Calculated properties

Q: What does r²SCAN+rVV10 give for monoclinic (P21/c) HfO2 with Fe on 6.25% of the cation sites and compensating vacancies on 1.56% of the O sites (stress-free, one quasi-random Hf30Fe2O63 cell) (remark: not checked against measurements)?
A: The Hill bulk modulus is 194 GPa and the Hill shear modulus is 98 GPa.

Q: What does PBEsol give for polar o-HfO2 with 6.25% of the cations replaced by Sm and 1.56% of the O sites left vacant as compensation (stress-free, one quasi-random Hf30Sm2O63 cell) (remark: not checked against measurements)?
A: The Hill bulk modulus is 208 GPa and the Hill shear modulus is 102 GPa.